Calculations on GaScN2 (R-3m) with DFT (PBE) yield a volume per atom of 10.7 Å3/atom.